W₂(O₂CCF₃)₄ as a crystalline solid, molecules joined by long bonds, space group P-1, 1 formula unit per primitive cell, hypothetical packing copied from the Mo analogue; rev-vdW-DF2; mean W-O bond length 2.078 Å; mean bridged W-W distance 2.218 Å; shortest intermolecular O-O contact 2.76 Å; shortest intermolecular F-F contact 2.74 Å; shortest intermolecular F-C contact 3.06 Å; shortest intermolecular W-O contact 2.72 Å